Simulation summary

Calculations on tetragonal AlGa₂Mn₅ (I4/mmm, #139) with r2SCAN meta-GGA (remark: not the ground state; doubtful: it relaxed to a cell whose proportions differ from the given one's by over 8%) yield an E_f of -0.18 eV/atom.
Calculations on rhombohedral Mn₃S₂Sn₂ (R3̄m, #166) with SCAN (remark: doubtful: it relaxed to a cell whose proportions differ from the given one's by over 8%) yield an E_f of -0.39 eV/atom.
Calculations on trigonal HfPt₂Se₅Te (P3m1, #156) with HSE06 hybrid DFT (remark: doubtful: it includes the strain energy of another functional's geometry) yield an E_f of -0.70 eV/atom.
With SCAN, we obtain for orthorhombic B₂TiW (Amm2, #38) (remark: doubtful: it includes the strain energy of another functional's geometry) an E_f of -0.77 eV/atom.
With DFT-LDA, we obtain for orthorhombic BrI₂Li₃ (Imm2, #44) (remark: doubtful: it includes the strain energy of another functional's geometry) an E_f of -1.59 eV/atom.
With r2SCAN meta-GGA, we obtain for CaGd3Cd12 (P-6m2) an E_f of -0.29 eV/atom.
With HSE06 hybrid DFT, we obtain for tetragonal LaNi₂S₄ (I4₁/a, #88) an E_f of -1.09 eV/atom.
Calculations on monoclinic HInOSe (P2₁/m, #11) with HSE06 hybrid DFT (remark: doubtful: it includes the strain energy of another functional's geometry) yield an E_f of -1.02 eV/atom.
Calculations on tetragonal Cl₄Li₂Mn (I4̄2m, #121) with DFT-LDA yield an E_f of -1.53 eV/atom.
Calculations on Lu4AuCu2Ga (R-3m) with DFT-LDA (remark: doubtful: it includes the strain energy of another functional's geometry) yield an E_f of -0.48 eV/atom.
Calculations on tetragonal La₂Pt₅Si₂ (P4/mmm, #123) with PET-OMat-S (machine-learned potential) yield an E_f of -1.03 eV/atom.
Calculations on tetragonal AgBaIn₆ (P4/mmm, #123) with r2SCAN meta-GGA yield an E_f of -0.35 eV/atom.
Calculations on triclinic C₄H₁₂P₁₀S₈ (P1̄, #2) with PBEsol+D3(BJ) (remark: doubtful: it includes the strain energy of another functional's geometry) yield an E_f of 0.04 eV/atom.
Calculations on rhombohedral Co₃Ni₃Ru (R3m, #160) with SevenNet-0 (machine-learned potential) yield an E_f of 0.09 eV/atom.
With DFT-LDA, we obtain for rhombohedral F₆SbTl (R3̄, #148) (remark: doubtful: it includes the strain energy of another functional's geometry) an E_f of -2.40 eV/atom.
With MACE-MPA-0 (machine-learned potential), we obtain for rhombohedral CuGe₂InO₆ (R3, #146) an E_f of -1.52 eV/atom.